| formula | space group | case | method | remark | ΔE_sub [eV] |
|---|---|---|---|---|---|
| PdSn5 | Fmmm | Co substituting for Pd, 1 in 4 | BEEF-vdW | doubtful: it includes the strain energy of another functional's geometry | 1.28 |
| Au4In2SnSb (gold indium tin antimonide) | I4/mmm, No. 139 | point defect Pb_Sn, site fraction 1/4 | PBEsol | - | 0.37 |
| alpha-Co | P63/mmc, No. 194 | point defect Sn_Co, site fraction 1/36 | SevenNet-l3i5 (machine-learned potential) | - | 0.46 |
| HfSn2Se6 (hafnium tin selenide) | R-3, No. 148 | point defect Sb_Se, site fraction 1/24 | PET-OMat-S+D3(BJ) (machine-learned potential) | - | 1.18 |